With r2SCAN+rVV10, we obtain for a free-standing (101) film of 5 cation layers cut from tetragonal (P42/nmc) HfO2 (indexed on a 3.6 × 3.6 × 5.2 Å cell, with 4 H2O taken up on each face per 45 Å² cell) (remark: not checked against measurements; it may have no barrier to the lower form; some molecules are loosely bound and turn easily; sensitive to the arrangement of H; only metastable) an average net cation charge from Bader analysis in cation layer 1, counted from the termination with the higher vacuum level of 2.67 e, an average net cation charge from Bader analysis in cation layer 2, counted from the termination with the higher vacuum level of 2.67 e, an average net cation charge from Bader analysis in cation layer 3, counted from the termination with the higher vacuum level of 2.67 e, an average net cation charge from Bader analysis in cation layer 4, counted from the termination with the higher vacuum level of 2.67 e and an average net cation charge from Bader analysis in cation layer 5, counted from the termination with the higher vacuum level of 2.66 e.
With r2SCAN+rVV10, we obtain for a free-standing (010) film of 6 cation layers cut from monoclinic (P21/c) ZrO2 (at +3% biaxial strain, bare) (remark: not checked against measurements) a mean cation q_Bader (cation layer 1 from the surface, two-face average) of 2.63 e, a mean cation q_Bader (cation layer 2 from the surface, two-face average) of 2.67 e and a mean cation q_Bader (cation layer 3 from the surface, two-face average) of 2.68 e.